Simulation summary

Q: What does DFT-r2SCAN give for the Zn_Al defect in zinc-blende AlAs (F-43m, #216) (ground-state configuration in each charge state) (remark: not checked against measurements)?
A: The isotropic principal value of the elastic dipole (positive if it expands the crystal) (charge -1, Fermi level at the valence band top) is 0.0 eV.